[LDA (VWN)] S2SnZr (No. 166), at 1 GPa: density of states within about 0.2 eV of the Fermi level = 0.562 states/eV per atom, mean Fermi velocity = 5.447 10⁵ m/s
[DFT-r2SCAN] Hf4N3 (No. 139), +1% biaxial strain parallel to (001): density of states within about 0.2 eV of the Fermi level = 0.444 states/eV per atom, energy relative to the unstrained cell = 3.913 meV/atom, mean in-plane stress, positive in tension = 4.546 GPa